Computed values

formula	symmetry	functional	shear modulus [GPa]	Young's modulus [GPa]
Bi2OF4	P-1	r2SCAN+rVV10	26	67
KSbO3 (potassium metaantimonate)	Cmcm	DFT (r2SCAN)	61	152
YRh3Ga2	Imma	DFT (r2SCAN)	76	195
Li3CaHf8Zr4N16	I4/mmm	DFT (r2SCAN)	181	436
Ni12B3P	Pm	DFT (PBEsol)	78	212
Zn3SiP2Se2	P-4m2	r2SCAN+rVV10	41	105
AcSb	Fm-3m	r2SCAN+rVV10	33	82
Nb2ON2F	Cmmm	DFT (r2SCAN)	136	347
NaInGeSiAs4	I-4	r2SCAN+rVV10	18	48
KSi3As3	Cmc21	r2SCAN+rVV10	20	50
MnFeSi4	P4/mmm	DFT (r2SCAN)	115	288
Ta3In5Pb2Bi5	P4/nmm	DFT (PBEsol)	14	38